Simulation summary

Crystal	Case	Functional	Remark	Result
the aqueous reaction NH3 + Si(OH)3(OSiF(OH)2) → SiF(OH)2(NH2) + Si(OH)4	undissociated molecules at 1 mol/L in pure water, no explicit solvent	ωB97M-V/C-PCM//B3LYP-D4	checked against only a few measurements	ΔG at 25 °C 49.0 kJ mol⁻¹
gas-phase dissociative electron attachment e⁻ + InMe2(tBu) → InMe2 + tBu⁻	-	ωB97M-V//ωB97X-D3(BJ)	not checked against measurements	0 K thermochemical threshold energy 2.35 eV
H-covered Si(110)	reaction SiHSiH3(g) + H* → SiH2(SiH3)* (insertion in a surface bond) at a surface Si atom, 1.25 nm² cell	RPBE//r2SCAN+rVV10	not checked against measurements; a structure isn't fully relaxed	reaction energy relative to the separated reactants -2.11 eV
gas-phase reaction Zr(OMe)4(NMe3) → Zr(OMe)4 + NMe3	-	CCSD(T)//PBE0-D3(BJ)	not checked against measurements	bond dissociation enthalpy (BDE) at 298 K 76.2 kJ mol⁻¹